Computed values

Crystal & Symmetry & System & Functional & Volume [Å³ per atom] \\
\hline
Ga2AlN3 & P3m1 & +3% biaxial strain in the (0001) plane & MACE-MPA-0+D3(BJ) (machine-learned potential) & 11.6 \\
Al$_2$RuTa & I4/mmm & - & PET-OMAD-S (machine-learned potential) & 15.1 \\